Simulation summary

## CdCa4O5 (I4/m, #87)
r²SCAN results
DOS effective mass of electrons mde: 0.42 m_0
valence-band DOS effective mass: 8.84 m_0
smallest splitting between the lowest and next conduction bands near the conduction band minimum: 2.38 eV
electron effective mass in the lightest direction: 0.43 m_0
m*e along the heaviest axis: 0.45 m_0
energy separation between the CBM and the opposite-spin conduction band edge: 0.00 eV

## Cd2AgBaNa2P3 (C2221, #20)
r²SCAN results
DOS effective mass of electrons mde: 0.12 m_0
valence-band DOS effective mass: 0.42 m_0
smallest splitting between the lowest and next conduction bands near the conduction band minimum: 0.65 eV
electron effective mass in the lightest direction: 0.08 m_0
m*e along the heaviest axis: 0.29 m_0
energy separation between the CBM and the opposite-spin conduction band edge: 0.00 eV

## Sn2Ba3O5S2 (I213, #199)
r2SCAN+rVV10 results
DOS effective mass of electrons mde: 0.39 m_0
valence-band DOS effective mass: 8.39 m_0
smallest splitting between the lowest and next conduction bands near the conduction band minimum: 1.85 eV
electron effective mass in the lightest direction: 0.41 m_0
m*e along the heaviest axis: 0.41 m_0
energy separation between the CBM and the opposite-spin conduction band edge: 0.00 eV

## AlSiP (P3m1)
r2SCAN+rVV10, without spin-orbit coupling, at 300 K results
DOS effective mass of electrons mde: 1.02 m_0
valence-band DOS effective mass: 1.31 m_0

## Y2Zr2O7 (Fd-3m)
r2SCAN, without spin-orbit coupling, at 300 K results
DOS effective mass of electrons mde: 0.78 m_0
valence-band DOS effective mass: 6.20 m_0

## Ga3Ca2Si3O12F (P21/m, #11)
r²SCAN results
DOS effective mass of electrons mde: 0.45 m_0
valence-band DOS effective mass: 5.86 m_0
smallest splitting between the lowest and next conduction bands near the conduction band minimum: 1.44 eV
electron effective mass in the lightest direction: 0.44 m_0
m*e along the heaviest axis: 0.49 m_0
energy separation between the CBM and the opposite-spin conduction band edge: 0.00 eV

## Ca2InGa2GeSi2O12F (P21/m)
r²SCAN results
DOS effective mass of electrons mde: 0.43 m_0
valence-band DOS effective mass: 5.80 m_0
smallest splitting between the lowest and next conduction bands near the conduction band minimum: 1.59 eV
electron effective mass in the lightest direction: 0.39 m_0
m*e along the heaviest axis: 0.50 m_0
energy separation between the CBM and the opposite-spin conduction band edge: 0.00 eV

## Ge2SeS (R3m)
r²SCAN results
DOS effective mass of electrons mde: 0.88 m_0
valence-band DOS effective mass: 0.36 m_0
smallest splitting between the lowest and next conduction bands near the conduction band minimum: 0.66 eV
electron effective mass in the lightest direction: 0.18 m_0
m*e along the heaviest axis: 0.34 m_0
energy separation between the CBM and the opposite-spin conduction band edge: 0.00 eV

## Ta7HfSbTeO25 (Amm2, #38)
a calculation of effective masses (r2SCAN on HSE06's structure, without spin-orbit coupling) results
DOS effective mass of electrons mde: 0.62 m_0
valence-band DOS effective mass: 1.08 m_0
direction-averaged hole mass: 1.30 m_0
smallest splitting between the lowest and next conduction bands near the conduction band minimum: 2.05 eV
electron effective mass in the lightest direction: 0.37 m_0
energy separation between the CBM and the opposite-spin conduction band edge: 0.00 eV

## ZnB2S4 (I-4, #82)
r2SCAN+rVV10 results
DOS effective mass of electrons mde: 0.59 m_0
valence-band DOS effective mass: 3.27 m_0
smallest splitting between the lowest and next conduction bands near the conduction band minimum: 0.56 eV
electron effective mass in the lightest direction: 0.51 m_0
m*e along the heaviest axis: 0.75 m_0
energy separation between the CBM and the opposite-spin conduction band edge: 0.00 eV

## CaGaB2O5(OH) (Pna21)
r²SCAN results
DOS effective mass of electrons mde: 0.54 m_0
valence-band DOS effective mass: 11.72 m_0
smallest splitting between the lowest and next conduction bands near the conduction band minimum: 0.59 eV
electron effective mass in the lightest direction: 0.53 m_0
m*e along the heaviest axis: 0.55 m_0
energy separation between the CBM and the opposite-spin conduction band edge: 0.00 eV

## MnCoBi2O6 (R3, #146)
r2SCAN+U results
DOS effective mass of electrons mde: 0.88 m_0
valence-band DOS effective mass: 10.90 m_0
smallest splitting between the lowest and next conduction bands near the conduction band minimum: 1.32 eV
electron effective mass in the lightest direction: 0.68 m_0
m*e along the heaviest axis: 0.72 m_0
energy separation between the CBM and the opposite-spin conduction band edge: 1.45 eV